When Nb4InSnC2 (space group P-6m2) is calculated with DFT (PBEsol), the formation energy is -0.52 eV atom⁻¹.

When LaOs2Hg2C (space group No. 123) is calculated with DFT (r2SCAN), the DOS within ~0.2 eV of EF is 0.650 states/eV per atom.

We ran PET-OMat-S (machine-learned potential) on Nb3VCr2Co2 (space group No. 42) and found that its volume is 14.1 A^3/atom.

We ran LAK on CaBNO5 (space group No. 152) (remark: doubtful: it includes the strain energy of another functional's geometry) and found that its formation energy is -1.69 eV atom⁻¹.